DFT results

Within r²SCAN+rVV10, beta-SnS is found to have a CBM effective mass of 0.22 mₑ. Experimentally, SnS (orthorhombic, Pnma) has an electron mass of 0.45 m_e (density-of-states).
monoclinic Tl₃Sr₂NpSe₆ (C2/m, no. 12) was studied in r²SCAN+rVV10, where its magnetization equals 0.063 T.
cubic BaSrMgAg (F-43m, no. 216) was studied in DFT-r2SCAN, where its ε_2 at 3 eV excluding the intraband (Drude) term equals 6.2 and its ε_2 at 5 eV excluding the intraband (Drude) term equals 2.5.
Within DFT-r2SCAN, antiperovskite Co₃SnC is found to have an ε_2 at 3 eV excluding the intraband (Drude) term of 10 and an ε_2 at 5 eV excluding the intraband (Drude) term of 18.
SiSb (C2/m) was studied in r²SCAN+rVV10, where its formation energy per atom equals 0.10 eV per atom.
Within DFT-r2SCAN, orthorhombic ordered NbAs₀.₅P₀.₅ (Imm2, no. 44) is found to have a B_0 of 183 GPa.
orthorhombic Be₄H₇Br (Pmn2₁, no. 31) was studied in r²SCAN shifted to the HSE06 gap, where its direct absorption onset at α = 1 μm⁻¹ equals 6.58 eV, its calculated absorption onset relative to the band gap equals 0.15 eV, its direct absorption onset at α = 10 μm⁻¹ equals 6.90 eV, its direct-transition absorption coefficient α(589 nm) equals 0.00 per μm and its ideal PCE at 0.5 μm absorber thickness (direct transitions only) equals 0.0 %.
C16H20Br4CdN6O8 (P-1) was studied in DFT-HSE06, where its calculated direct gap E_g^dir equals 4.84 eV and its calculated band gap in the presence of spin-orbit coupling equals 4.82 eV.
The 189Os Mössbauer spectrum of omeiite (OsAs2) (Pnnm) was studied in DFT-r2SCAN, where its Os Mössbauer isomer shift with respect to the ¹⁸⁹Ir source equals 0.71 mm/s.
Within DFT-r2SCAN, tetragonal BaSe₂ (I4₁/amd, no. 141) is found to have a r2SCAN gap without SOC of 0.99 eV.
rhombohedral RbNa₂UCl₆ (R3, no. 146) was studied in r²SCAN+U shifted to the HSE06 gap, where its direct absorption onset at α = 1 μm⁻¹ equals 3.29 eV, its calculated absorption onset relative to the band gap equals 0.08 eV, its direct absorption onset at α = 10 μm⁻¹ equals 3.62 eV, its direct-transition absorption coefficient α(589 nm) equals 0.00 per μm and its ideal PCE at 0.5 μm absorber thickness (direct transitions only) equals 1.6 %.
Within DFT-r2SCAN, monoclinic KGaTi₂O₆ (C2/c, no. 15) is found to have a volume of 15.1 Å³/atom.
Within DFT-r2SCAN, monoclinic LaSc₃Se₆ (P2₁/m, no. 11) is found to have an average La Bader charge of 1.83 e, an average Sc Bader charge of 1.82 e and an average Se Bader charge of -1.21 e.
CaCuP4O12 (C2/c) was studied in DFT-HSE06, where its max abs(m) in Cu atomic spheres equals 0.82 μ_B.
Within DFT-r2SCAN, trigonal Zr₈O₂N (P-3m1, no. 164) is found to have a density of states at the Fermi energy of 0.80 per eV per atom.
Within DFT-r2SCAN, orthorhombic Zr₂NbPt (Ama2, no. 40) is found to have a B_0 of 163 GPa.